Formula, Space group, System, Theory, Result
V3Te2Se4, "Cm, monoclinic", -1% [010] uniaxial strain, optB88-vdW, N(E) within ~0.2 eV of EF 0.567 states/eV per atom
MoPbF6, "R-3m, rhombohedral", -, rev-vdW-DF2, N(E) within ~0.2 eV of EF 0.914 states/eV per atom; degree of spin polarisation around EF 100 %; maximum atom-resolved spin moment 1.708 μB